First-principles data

Crystal & Case & Functional & Remark & Result \\
\hline
PbTiO$_{3}$ perovskite & (111) film at +2% biaxial strain, space group Cm & r2SCAN+rVV10 & not checked against measurements & effective coordination number of Ti 4.8; maximum Ti displacement from the ideal position 0.30 angstrom; maximum O displacement from the ideal position 0.02 angstrom \\
Ge/Ti co-doped tetragonal Hf$_{0.5}$Zr$_{0.5}$O$_{2}$ (P42/nmc) with 6.25% Ge and 6.25% Ti on the cation sites & stress-free, one quasi-random Hf14Zr14Ge2Ti2O64 cell & r2SCAN+rVV10 & - & effective coordination number of Ti 5.3; average bond distance of Ti to its bonded neighbors 1.964 angstrom \\
titanium-doped ZrO$_{2}$, antipolar orthorhombic phase (Pbca), dopant concentration 12.5% of cation sites & clamped to the polar phase's (111) plane at +2% biaxial strain, in its own lowest orientation, one quasi-random Zr28Ti4O64 cell & r2SCAN+rVV10 & - & effective coordination number of Ti 6.2; average bond distance of Ti to its bonded neighbors 2.049 angstrom; effective coordination number of Zr 6.8; average bond distance of Zr to its bonded neighbors 2.159 angstrom; effective coordination number of O 3.4; average bond distance of O to its bonded neighbors 2.140 angstrom \\